Computed values

[HSE06 on r2SCAN geometries] amorphous Ga2O3, hydroxyl's O at an O vacancy holding two H (charge +2) (remark: such values missed their lab check; a learned potential made the glass): ¹⁷O NMR quadrupolar coupling magnitude abs(C_Q), averaged over 4 sites = 6.02 MHz, smallest absolute ¹⁷O quadrupole coupling constant C_Q among 4 sites = 4.85 MHz, ¹⁷O NMR quadrupolar coupling magnitude abs(C_Q), highest of 4 sites = 8.02 MHz, 1σ width of the distribution of oxygen-17 quadrupolar coupling (C_Q) magnitudes over 4 sites = 1.38 MHz
[HSE06 on r2SCAN geometries] a-InGaZnO (In:Ga:Zn = 1:1:4), O atom (of those within 4 Å) whose 1s level changes most at an O vacancy holding two H (charge 0) (remark: such values missed their lab check; a learned potential made the glass; some sites include a lasting rearrangement of the glass): ¹⁷O NMR quadrupolar coupling magnitude abs(C_Q), averaged over 4 sites = 2.49 MHz, smallest absolute ¹⁷O quadrupole coupling constant C_Q among 4 sites = 2.05 MHz, ¹⁷O NMR quadrupolar coupling magnitude abs(C_Q), highest of 4 sites = 3.33 MHz, 1σ width of the distribution of oxygen-17 quadrupolar coupling (C_Q) magnitudes over 4 sites = 0.57 MHz
[LAK on r2SCAN geometries] amorphous In-Ga oxide (In:Ga = 1:5), hydroxyl's O at interstitial H (charge -1; with two electrons trapped on metals) (remark: such values missed their lab check; a learned potential made the glass; some sites include a lasting rearrangement of the glass; most sites are probably less stable than at charge +1): ¹⁷O NMR quadrupolar coupling magnitude abs(C_Q), averaged over 8 sites = 5.91 MHz, smallest absolute ¹⁷O quadrupole coupling constant C_Q among 8 sites = 4.32 MHz, ¹⁷O NMR quadrupolar coupling magnitude abs(C_Q), highest of 8 sites = 7.10 MHz, 1σ width of the distribution of oxygen-17 quadrupolar coupling (C_Q) magnitudes over 8 sites = 0.94 MHz
[r²SCAN] amorphous In2O3, O atom (of those within 4 Å) whose 1s level changes most at interstitial H (charge -1) (remark: such values missed their lab check; a learned potential made the glass; some sites include a lasting rearrangement of the glass; most sites probably have a lower form): ¹⁷O NMR quadrupolar coupling magnitude abs(C_Q), averaged over 16 sites = 3.23 MHz, smallest absolute ¹⁷O quadrupole coupling constant C_Q among 16 sites = 1.53 MHz, ¹⁷O NMR quadrupolar coupling magnitude abs(C_Q), highest of 16 sites = 4.80 MHz, 1σ width of the distribution of oxygen-17 quadrupolar coupling (C_Q) magnitudes over 16 sites = 1.12 MHz, size of the quadrupole coupling C_Q of ¹⁷O (mean over the 6 sites where it's bonded to 3 In) = 4.43 MHz, size of the quadrupole coupling C_Q of ¹⁷O (mean over the 10 sites where it's bonded to 4 In) = 2.51 MHz
[r²SCAN] low-density a-InGaZnO4 (ρ = 4.75 g/cm³), O atom (of those within 4 Å) whose 1s level changes most at an O vacancy holding one H (charge -1; with two electrons trapped on metals) (remark: such values missed their lab check; a learned potential made the glass; some sites may ionize in a larger cell; some sites aren't minima in HSE06; some sites include a lasting rearrangement of the glass; most sites are probably less stable than at charge +1): size of the quadrupole coupling C_Q of ¹⁷O (mean over the 6 sites where it's bonded to 1 In, 1 Ga and 1 Zn) = 4.95 MHz
[LAK on r2SCAN geometries] a-GaZnO (Ga:Zn = 1:5), O atom (of those within 4 Å) whose 1s level changes most at an O vacancy holding one H (charge -1; with two electrons trapped on metals) (remark: such values missed their lab check; a learned potential made the glass; some sites may ionize in a larger cell; most sites are probably less stable than at charge +1): ¹⁷O NMR quadrupolar coupling magnitude abs(C_Q), averaged over 6 sites = 2.71 MHz, smallest absolute ¹⁷O quadrupole coupling constant C_Q among 6 sites = 1.11 MHz, ¹⁷O NMR quadrupolar coupling magnitude abs(C_Q), highest of 6 sites = 3.65 MHz, 1σ width of the distribution of oxygen-17 quadrupolar coupling (C_Q) magnitudes over 6 sites = 1.06 MHz
[LAK on r2SCAN geometries] a-InGaO (In:Ga = 1:1), O atom (of those within 4 Å) whose 1s level changes most at an O vacancy holding one H (charge -1; with two electrons trapped on metals) (remark: such values missed their lab check; a learned potential made the glass; some sites may ionize in a larger cell; most sites are probably less stable than at charge +1): ¹⁷O NMR quadrupolar coupling magnitude abs(C_Q), averaged over 10 sites = 3.29 MHz, smallest absolute ¹⁷O quadrupole coupling constant C_Q among 10 sites = 1.40 MHz, ¹⁷O NMR quadrupolar coupling magnitude abs(C_Q), highest of 10 sites = 5.40 MHz, 1σ width of the distribution of oxygen-17 quadrupolar coupling (C_Q) magnitudes over 10 sites = 1.54 MHz
[r²SCAN] a-GaZnO (Ga:Zn = 1:1), O atom (of those within 4 Å) whose 1s level changes most at an O vacancy holding one H (charge -1; with two electrons trapped on metals) (remark: such values missed their lab check; a learned potential made the glass; most sites are probably less stable than at charge +1): ¹⁷O NMR quadrupolar coupling magnitude abs(C_Q), averaged over 6 sites = 4.26 MHz, smallest absolute ¹⁷O quadrupole coupling constant C_Q among 6 sites = 1.74 MHz, ¹⁷O NMR quadrupolar coupling magnitude abs(C_Q), highest of 6 sites = 5.25 MHz, 1σ width of the distribution of oxygen-17 quadrupolar coupling (C_Q) magnitudes over 6 sites = 1.29 MHz
[r²SCAN] a-InGaZnO (In:Ga:Zn = 2:2:1), hydroxyl's O at interstitial H (charge -1; with two electrons trapped on metals) (remark: such values missed their lab check; a learned potential made the glass; some sites may ionize in a larger cell; some sites aren't minima in HSE06; some sites include a lasting rearrangement of the glass; most sites are probably less stable than at charge +1): ¹⁷O NMR quadrupolar coupling magnitude abs(C_Q), averaged over 32 sites = 5.34 MHz, smallest absolute ¹⁷O quadrupole coupling constant C_Q among 32 sites = 1.76 MHz, ¹⁷O NMR quadrupolar coupling magnitude abs(C_Q), highest of 32 sites = 7.24 MHz, 1σ width of the distribution of oxygen-17 quadrupolar coupling (C_Q) magnitudes over 32 sites = 1.11 MHz, size of the quadrupole coupling C_Q of ¹⁷O (mean over the 4 sites where it's bonded to 2 In) = 5.81 MHz, ¹⁷O C_Q magnitude (mean of the 4 sites with 2 In and 1 Ga neighbors) = 5.62 MHz
[LAK on r2SCAN geometries] amorphous In-Ga-Zn oxide (In:Ga:Zn = 2:1:1), O atom (of those within 4 Å) whose 1s level changes most at an O vacancy holding one H (charge +1) (remark: such values missed their lab check; a learned potential made the glass; some sites include a lasting rearrangement of the glass): ¹⁷O C_Q magnitude (mean of the 4 sites with 3 In and 1 Ga neighbors) = 2.24 MHz
[HSE06 on r2SCAN geometries] a-InGaZnO (In:Ga:Zn = 10:1:1), hydroxyl's O at interstitial H (charge +1) (remark: such values missed their lab check; a learned potential made the glass; some sites aren't minima in HSE06; some sites include a lasting rearrangement of the glass): size of the quadrupole coupling C_Q of ¹⁷O (mean over the 7 sites where it's bonded to 3 In) = 5.19 MHz
[LAK on r2SCAN geometries] a-InGaZnO (In:Ga:Zn = 4:2:3), O atom (of those within 4 Å) whose 1s level changes most at an O vacancy holding one H (charge -1; with two electrons trapped on metals) (remark: such values missed their lab check; a learned potential made the glass; most sites may ionize in a larger cell; some sites include a lasting rearrangement of the glass; most sites are probably less stable than at charge +1): ¹⁷O NMR quadrupolar coupling magnitude abs(C_Q), averaged over 15 sites = 3.64 MHz, smallest absolute ¹⁷O quadrupole coupling constant C_Q among 15 sites = 1.69 MHz, ¹⁷O NMR quadrupolar coupling magnitude abs(C_Q), highest of 15 sites = 5.30 MHz, 1σ width of the distribution of oxygen-17 quadrupolar coupling (C_Q) magnitudes over 15 sites = 1.22 MHz
[HSE06 on r2SCAN geometries] a-InZnO (In:Zn = 1:3), O atom (of those within 4 Å) whose 1s level changes most at interstitial H (charge -1) (remark: such values missed their lab check; a learned potential made the glass; some sites include a lasting rearrangement of the glass; most sites probably have a lower form): ¹⁷O NMR quadrupolar coupling magnitude abs(C_Q), averaged over 16 sites = 2.66 MHz, smallest absolute ¹⁷O quadrupole coupling constant C_Q among 16 sites = 0.80 MHz, ¹⁷O NMR quadrupolar coupling magnitude abs(C_Q), highest of 16 sites = 5.02 MHz, 1σ width of the distribution of oxygen-17 quadrupolar coupling (C_Q) magnitudes over 16 sites = 1.24 MHz, ¹⁷O C_Q magnitude (mean of the 5 sites with 2 In and 2 Zn neighbors) = 2.07 MHz, ¹⁷O C_Q magnitude (mean of the 8 sites with 1 In and 3 Zn neighbors) = 2.59 MHz
[HSE06 on r2SCAN geometries] a-InGaZnO (In:Ga:Zn = 1:3:6), O atom (of those within 4 Å) whose 1s level changes most at an O vacancy holding two H (charge 0) (remark: such values missed their lab check; a learned potential made the glass; some sites include a lasting rearrangement of the glass): ¹⁷O NMR quadrupolar coupling magnitude abs(C_Q), averaged over 4 sites = 3.45 MHz, smallest absolute ¹⁷O quadrupole coupling constant C_Q among 4 sites = 2.50 MHz, ¹⁷O NMR quadrupolar coupling magnitude abs(C_Q), highest of 4 sites = 4.63 MHz, 1σ width of the distribution of oxygen-17 quadrupolar coupling (C_Q) magnitudes over 4 sites = 0.90 MHz
[r²SCAN] a-InZnO (In:Zn = 5:1), O atom (of those within 4 Å) whose 1s level changes most at an O vacancy (charge +2) (remark: such values missed their lab check; a learned potential made the glass; some sites aren't minima in HSE06; some sites include a lasting rearrangement of the glass): ¹⁷O NMR quadrupolar coupling magnitude abs(C_Q), averaged over 8 sites = 3.17 MHz, smallest absolute ¹⁷O quadrupole coupling constant C_Q among 8 sites = 1.29 MHz, ¹⁷O NMR quadrupolar coupling magnitude abs(C_Q), highest of 8 sites = 5.84 MHz, 1σ width of the distribution of oxygen-17 quadrupolar coupling (C_Q) magnitudes over 8 sites = 1.65 MHz
[r²SCAN] a-InGaZnO (In:Ga:Zn = 3:1:2), O atom (of those within 4 Å) whose 1s level changes most at an O vacancy (charge +2) (remark: such values missed their lab check; a learned potential made the glass; some sites include a lasting rearrangement of the glass): ¹⁷O NMR quadrupolar coupling magnitude abs(C_Q), averaged over 21 sites = 3.72 MHz, smallest absolute ¹⁷O quadrupole coupling constant C_Q among 21 sites = 1.97 MHz, ¹⁷O NMR quadrupolar coupling magnitude abs(C_Q), highest of 21 sites = 6.18 MHz, 1σ width of the distribution of oxygen-17 quadrupolar coupling (C_Q) magnitudes over 21 sites = 1.27 MHz, size of the quadrupole coupling C_Q of ¹⁷O (mean over the 3 sites where it's bonded to 2 In, 1 Ga and 1 Zn) = 3.18 MHz, ¹⁷O C_Q magnitude (mean of the 3 sites with 2 In and 2 Zn neighbors) = 2.71 MHz